DFT results

Task: estimate the BEEF-vdW result for Zr2SnC MAX phase in P63/mmc.
Answer: lattice constant a 3.382 Å and lattice constant c 14.713 Å
As measured, it has a = 3.358, c = 14.57 Å (211 MAX phase).